Simulation summary

* orthorhombic Hf3Rh (Cmcm, No. 63): HSE bulk modulus 134 GPa
* Hg4SrAs2 (R-3m): LAK volume 28.1 Å³ per atom